Simulation summary

| Formula | Case | Method | Result |
|---|---|---|---|
| Ru(0001) (clean surface) | (cyclopentadienyl)tris(dimethylamido)hafnium adsorbed on a full inhibitor layer of pivalic acid (bound by tBuCOOH → C5H9O2* + ½ H2; 3.8 per nm²), slab cell with a surface area of 1.57 nm² | r2SCAN+rVV10 | shortest H···H distance between the molecule and an inhibitor 2.16 Å; vertical distance of the precursor's Hf above the undisturbed layer's highest heavy atom 3.9 Å; net Bader charge of the adsorbed molecule 0.01 e |
| pristine (100) surface of TiN | (2,4-dimethylpentadienyl)(ethylcyclopentadienyl)ruthenium adsorbed on a full inhibitor layer of ethanol (bound by EtOH → C2H5O* + ½ H2; 6.7 per nm²), slab cell with a surface area of 1.78 nm² | r2SCAN+rVV10 | shortest H···H distance between the molecule and an inhibitor 2.22 Å; vertical distance of the precursor's Ru above the undisturbed layer's highest heavy atom 4.1 Å; net Bader charge of the adsorbed molecule 0.00 e |